Simulation summary

Task: estimate the r²SCAN+rVV10 result for CuInP2S6-structured CuInP2S6 in the monolayer limit (at +2% biaxial strain, relaxed from a polar start, dipole pointing up) (remark: not checked against measurements).
Answer: shortest In-S distance (In with 6 neighbors) 2.60 Å, longest In-S distance (In with 6 neighbors) 2.77 Å and Cu-S distance (Cu with 3 neighbors) 2.24 Å

Q: What does ωB97X-D3(BJ) give for gaseous In(SH)3⁺ (doublet, cation of: tris(sulfanyl)indium)?
A: The shortest In-S distance (center to ligand) is 2.292 Å, the longest In-S distance (center to ligand) is 2.429 Å, the smallest S-In-S angle is 74 degrees and the largest S-In-S angle is 145 degrees.